Calculated properties

Compound & Symmetry & Functional & Wavenumber ν̃ of the most intense IR line [cm⁻¹] & IR intensity of the most intense mode [km/mol] & Total infrared absorption intensity [km/mol] & Largest ωLO among the polar modes [cm⁻¹] \\
\hline
AgIn2SbO6 & R3 & r²SCAN & 467 & 1915 & 6367 & 663 \\